Task: estimate the r²SCAN+D3(BJ) result for tetragonal Ca3Fe2O5Br2 (space group I4/mmm, no. 139) (biaxially strained by -4.5% in the (001) plane, cell otherwise fixed).
Answer: average DOS within approximately ±0.4 eV of the Fermi level 0.216 states/eV per atom, near-E_F spin polarization -48.49 %, maximum local spin moment 3.605 μ_B, strain energy per atom 48.05 meV atom⁻¹ and average in-plane stress (tensile positive) -13.29 GPa

Task: estimate the DFT-HSE06 result for orthorhombic Mg2TiO4 (space group Imma, no. 74) (biaxially strained by -2.4% in the (010) plane, cell otherwise fixed).
Answer: nearest-neighbor distance averaged over all atoms 1.876 Å, shortest center-to-vertex distance in the Ti coordination polyhedron 1.786 Å and longest Ti bond length in the first coordination shell 1.861 Å

Task: estimate the DFT-r2SCAN result for MgMn4Ga3 (space group R-3m).
Answer: ρ 6.283 g/cm³, nearest-neighbor distance averaged over all atoms 2.618 Å, a 4.385 Å, c lattice constant 21.58 Å and avg. 1NN shell distance (Mn site) 2.790 Å

Task: estimate the DFT-PBEsol result for tetragonal BaYFe2O5 (space group P4/mmm, no. 123) (remark: not the ground state).
Answer: ΔH_f -2.28 eV/atom

Task: estimate the DFT-PBEsol result for rhombohedral GdCuAl4Ge2 (space group R-3m, no. 166).
Answer: average DOS within approximately ±0.2 eV of the Fermi level 0.245 states/eV per atom, near-E_F spin polarization -25.67 % and maximum local spin moment 6.959 μ_B

Task: estimate the rev-vdW-DF2 result for trigonal Sn2ZrS4Te2 (space group P-3m1, no. 164) (uniaxial strain ε = -2.25% along [11-20]).
Answer: average DOS within approximately ±0.2 eV of the Fermi level 0.422 states/eV per atom, strain energy per atom 2.673 meV atom⁻¹ and stress along the uniaxial loading direction (positive for tension) -1.482 GPa

Task: estimate the DFT-PBEsol result for tetragonal LaCoGe (space group P4/nmm, no. 129) (-0.75% (001) biaxial strain).
Answer: average in-plane stress (tensile positive) -1.075 GPa

Task: estimate the DFT-HSE06 result for Ta3NbO10 (space group P1) (+1.5% uniaxial strain along [100]).
Answer: theoretical direct band gap 4.613 eV